Computed values

Crystal & Symmetry & Theory & Computed min. direct gap [eV] \\
\hline
Lu2BeO4 & Cmc21 & DFT-r2SCAN & 4.63 \\